Computed values

Within PBE0-D3(BJ), the gas-phase reaction GaEt3(OMe2) → GaEt3 + Me2O is found to have a length of the Ga-O bond to the dissociating ligand before dissociation of 2.230 angstrom, a Σ(Wiberg-Mayer bond orders) to the leaving ligand of 0.27, a relaxed force constant (1/compliance constant) of the scissile bond of 41 N/m, a Bader charge of the leaving ligand in the reactant of 0.04 e and a D_e (frozen fragment geometries) of 67 kJ/mol.
the gas-phase reaction Ga(dmap)3 → Ga(dmap)2 + dmap (dmap: 1-dimethylamino-2-propoxo) was studied in PBE0-D3(BJ), where its length of the Ga-O bond to the dissociating ligand before dissociation equals 1.813 angstrom, its length of the Ga-N bond to the dissociating ligand before dissociation equals 3.732 angstrom, its Σ(Wiberg-Mayer bond orders) to the leaving ligand equals 0.71, its relaxed force constant (1/compliance constant) of the scissile bond equals 291 N/m, its Bader charge of the leaving ligand in the reactant equals -0.70 e and its D_e (frozen fragment geometries) equals 423 kJ/mol.